HSE06 hybrid DFT run on GaN (gallium nitride), (F_N + Fe_Ga) complex, charge +2, spin 5/2, about Cs symmetry, nucleus: Ga with 4 N at 1.93 to 1.96 Å, 3.2 Å from the atom with the most spin, mean of 2 alike, the lower in isotropic coupling's size of 2 such finished: e²qQ/h for ⁶⁹Ga = -9.17 MHz, ηQ = 0.86, integrated spin magnetization in the atom's Voronoi volume = 0.011 electrons, PAW-sphere s spin population of the atom = 0.002 electrons, l = 1 component of the spin population in the atom's PAW sphere = 0.006 electrons, atomic d spin population ρd (PAW sphere) = 0.004 electrons